Simulation summary

DFT-PBEsol predicts that monoclinic ScTi2Ir3 (space group C2/m) has a density of 13.12 g/cm3, a decomposition energy (negative if stable) of 50 meV atom⁻¹ and a density of states at the Fermi level of 0.78 per eV per atom.

DFT-r2SCAN gives orthorhombic SrAl2ThO6 (space group Cmcm) a density of 7.24 g/cm3, a decomposition energy (negative if stable) of 33 meV atom⁻¹ and a cohesive energy of 6.75 eV per atom.